[r2SCAN+rVV10] isolated slab with 6 metal-atom layers built from bulk ferroelectric Pca21 Hf0.5Zr0.5O2 in the (001) orientation, c is the polar axis, cation planes alternate between Hf and Zr, top and bottom surfaces each have 1 O replaced by 1 × 2 F per cell (26 Å²), face names follow the as-cut polarization (remark: not checked against measurements; the film left that phase as it relaxed, and what it became depends on the search): cation layer 1–2 spacing (numbering from the +P face) = 2.600 Å, cation layer 2–3 spacing (numbering from the +P face) = 2.640 Å, cation layer 3–4 spacing (numbering from the +P face) = 2.617 Å, cation layer 4–5 spacing (numbering from the +P face) = 2.627 Å, cation layer 5–6 spacing (numbering from the +P face) = 2.634 Å
[DD-PBE0 on r2SCAN+rVV10 geometries] rutile TiO2, (101) epi layer, fully strained to RhO2, sp. gr. P21/c (remark: not checked against measurements): calculated energy band gap = 3.0 eV
[r2SCAN ΔSCF on r2SCAN+rVV10 geometries] α-cristobalite SiO2(101) slab with single (Q3) silanols at a coverage of 4.9 nm⁻², Hf atom (in C6H20HfN3O3Zr; bonded to 3 O, and to 2 O of the surface) of the adsorbed product of the step Hf-O-H* + Zr(NMe2)4 → Hf-O-Zr(NMe2)3* + HNMe2 (earlier: HfCl4 binds at O-H and loses Cl as HCl, then H2O replaces the grafted group's Cl with OH, releasing HCl (three times)), at a coverage of 0.61/nm² (remark: its lab check passed, but had no case like this; its calibration, in a metal, may not carry over; the product may have lower forms; less sure, as electrons probably drifted into a level that the hole pulls down; less sure for a transition metal in a compound): Hf 4f7/2 XPS binding energy referred to the vacuum level of the surface before adsorption and calibrated to a single measured peak = 22.43 eV
[r2SCAN (VASP)] BP (F-43m), Cd substituting for B at the (111) coherent twin boundary, rotational twin, q = -1, referenced to the corresponding bulk site on the polar fault's low-energy side (remark: not checked against measurements; uncertain by about 0.005 eV from the potential step across the fault): relative energy of the site in a hexagonally stacked layer 1.0 Å from the fault centre towards the anion-terminated face = -0.201 eV, site energy ΔE in a cubic stacking environment, 1.6 Å from the centre of the planar defect towards the cation-terminated face = -0.187 eV, site energy at 3.6 Å from the fault center toward the anion face (cubic stacking) = 0.126 eV, site energy ΔE in a cubic stacking environment, 4.3 Å from the centre of the planar defect towards the cation-terminated face = 0.022 eV, site energy ΔE in a cubic stacking environment, 6.9 Å from the centre of the planar defect towards the cation-terminated face = 0.002 eV
[r2SCAN+rVV10] HF on the clean bixbyite In2O3(111) surface, molecular adsorption, coverage 0.56 nm⁻² (remark: at best metastable, as a reacted form is lower in r2SCAN+rVV10): Bader charge on the adsorbate (net, positive for electron loss) = -0.01 e, adsorbate-induced shift of the vacuum level = -0.39 eV
[PBEsol + defect scattering theory] AlMo3 (Pm-3n), aluminum on the molybdenum site (remark: not checked against measurements): residual resistivity per atomic percent in the dilute limit = 34.4 μΩ cm per at.%
[r2SCAN+rVV10//rev-vdW-DF2] reaction cyclo[C(C(C)(CH2))CH(O)CC(C)CHCH]* → CH2C(C)CCHCHC(C)CCHO* on Ru(0001) (remark: not checked against measurements): ΔE_rxn (species adsorbed separately) = -0.61 eV
[HSE06] Pca2₁ ZrO2 with Sc on 3.12% and V on 3.12% of the cation sites, zero stress, one Zr30ScVO64 special quasirandom structure (SQS) (remark: not checked against measurements): tr(ε_∞)/3 = 4.72